Calculated properties

gas-phase reaction Si(nPr)(OMe)3 + NH3 → Si(nPr)(NH2)(OMe)2 + MeOH by CCSD(T)//PBE0-D3(BJ) (remark: not checked against measurements; the barrier from the reactants' complex may be much higher) => activation enthalpy at 298 K (one step, from separated reactants) 126.4 kJ/mol
gas-phase reaction Al(EtCp)I2 → AlHI2 + cyclo[C(CHCH3)CHCHCHCH] by ωB97M-V//PBE0-D3(BJ) (remark: this method missed its lab check on main-group barriers; the saddle lies below the separated products; a bond opens before this saddle, over an unknown barrier) => activation enthalpy at 298 K (one step) 196.3 kJ/mol
gas-phase reaction BH3 → BH + H2 by PBE0-D3(BJ)//ωB97M-V (remark: the same calculation in ωB97M-V missed its lab check on main-group barriers; the saddle lies below the separated products) => activation enthalpy at 298 K (one step) 360.4 kJ/mol
the gas-phase reaction V(NEtMe)4 → V(NHMe)(NEtMe)3 + C2H4 by ωB97M-V//PBE0-D3(BJ) (remark: not checked against measurements) => activation enthalpy at 298 K (one step) 272.6 kJ/mol, Gibbs energy of activation at 298 K and 1 bar (one step) 274 kJ/mol, Gibbs energy of activation at 500 K and 1 bar (one step) 275 kJ/mol, Gibbs energy of activation at 700 K and 1 bar (one step) 275 kJ/mol
protolysis reaction TaCl5(g) + (CH3)3CNH2(g) → Ta((CH3)3CNH)Cl4(g) + HCl(g) by PBE0-D3(BJ)//ωB97X-D3(BJ) (remark: the same calculation in ωB97M-V missed its lab check on activation energies) => activation enthalpy at 298 K (from separated reactants, singlet path) 24.7 kJ/mol
reaction IrH(CO)4(g) + SiH4(g) → Ir(SiH3)(CO)4(g) + H2(g) by r2SCAN-D4//ωB97X-D3(BJ) (remark: not checked against measurements) => activation enthalpy at 298 K (from separated reactants, singlet path) 215.5 kJ/mol
gas-phase reaction Zn(NEt2)2 + H2O → Zn(NEt2)(OH) + HNEt2 by PBE0-D3(BJ) (remark: not checked against measurements; the saddle lies below the separated products; the reactants first form a complex; the barrier from the reactants' complex may be much higher) => activation enthalpy at 298 K (one step, from separated reactants) -26.4 kJ/mol, activation entropy at 298 K and 1 bar (one step, from separated reactants) -150 J/(mol K)
gas-phase reaction Ru(dmbd)(CO)2 + cyclo[NHSiH2NHSiH2] → RuH(cyclo[NSiH2NHSiH2])(dmbd)(CO)2, second reactant: a molecular model of a silazane ring of two Si; surface modeled: silicon nitride; dmbd: 2,3-dimethylbutadiene by PBE0-D3(BJ)//ωB97X-D3(BJ) (remark: not checked against measurements; a structure keeps a stray imaginary mode; part of the path wasn't followed, so the barrier may be higher) => activation enthalpy at 298 K (from separated reactants, singlet path) 59.9 kJ/mol
gas-phase reaction BiH2(NCO) → BiH + HNCO by PBE0-D3(BJ) (remark: not checked against measurements; the products need a change of spin) => activation enthalpy at 298 K (one step) 145.2 kJ/mol, activation entropy at 298 K and 1 bar (one step) -1 J/(mol K)
gas-phase reaction Ca(Me-amd)2 + H2O → Ca(OH)(Me-amd) + HMe-amd, Me-amd: N,N'-dimethylacetamidinato by ωB97M(2)//PBE0-D3(BJ) (remark: not checked against measurements; the saddle lies below the separated products; the reactants first form a complex; the barrier from the reactants' complex may be much higher) => activation enthalpy at 298 K (one step, from separated reactants) -62.1 kJ/mol
the gas-phase reaction AlCl2(OiPr) → AlCl2(OH) + propene by ωB97M-V//PBE0-D3(BJ) (remark: not checked against measurements) => activation enthalpy at 298 K (one step) 246.2 kJ/mol, Gibbs energy of activation at 298 K and 1 bar (one step) 242 kJ/mol, Gibbs energy of activation at 500 K and 1 bar (one step) 240 kJ/mol, Gibbs energy of activation at 700 K and 1 bar (one step) 237 kJ/mol
gas-phase reaction Ir(C5Me5)(CO)2 + H2 → IrH(CO)2 + C5Me5H by ωB97M(2)//PBE0-D3(BJ) (remark: not checked against measurements; the saddle lies below the separated products; oxidative addition wasn't searched) => activation enthalpy at 298 K (one step, from separated reactants) 172.1 kJ/mol
the gas-phase reaction Mo(NtBu)2(NMe2)2 + HF → Mo(NtBu)2F(NMe2) + HNMe2 by ωB97M-V//PBE0-D3(BJ) (remark: not checked against measurements; the reactants first form a complex; the barrier from the reactants' complex may be much higher) => activation enthalpy at 298 K (one step, from separated reactants) -24.6 kJ/mol, Gibbs energy of activation at 298 K and 1 bar (one step, from separated reactants) 21 kJ/mol, Gibbs energy of activation at 500 K and 1 bar (one step, from separated reactants) 52 kJ/mol, Gibbs energy of activation at 700 K and 1 bar (one step, from separated reactants) 83 kJ/mol
the gas-phase reaction Ir(EtCp)(CO)2 + NH3 → Ir(NH2)(CO)2 + EtCpH by r2SCAN-D4//PBE0-D3(BJ) (remark: not checked against measurements; the saddle lies below the separated products; the barrier from the reactants' complex may be much higher) => activation enthalpy at 298 K (one step, from separated reactants) 89.9 kJ/mol
the gas-phase reaction AsEt3 + HF → AsEt2F + C2H6 by ωB97M-V//PBE0-D3(BJ) (remark: not checked against measurements; the barrier from the reactants' complex may be much higher) => activation enthalpy at 298 K (one step, from separated reactants) 194.5 kJ/mol, Gibbs energy of activation at 298 K and 1 bar (one step, from separated reactants) 236 kJ/mol, Gibbs energy of activation at 500 K and 1 bar (one step, from separated reactants) 264 kJ/mol, Gibbs energy of activation at 700 K and 1 bar (one step, from separated reactants) 292 kJ/mol
the gas-phase ligand exchange MoO2F2 + Si2H6 → MoH(O)2F + SiH3SiH2F by ωB97M-V//ωB97X-D3(BJ) (remark: not checked against measurements) => activation enthalpy at 298 K (from separated reactants, singlet path) 68.0 kJ/mol